clean monoclinic HfO2(001) surface, surface Hf atom (bonded to 4 O, and to Cl of the adsorbate; 0.8 Å below the adsorbate-free surface's top heavy atom) beside intact adsorbed AlMe2Cl, 0.95 nm⁻² coverage; r²SCAN on r²SCAN+rVV10 geometries (remark: the surface is metastable, as it has a lower form; a bond of the surface opens); ground-state QTAIM charge of Hf 2.51 e; QTAIM charge of Hf in the presence of the core hole, including the hole's charge 2.63 e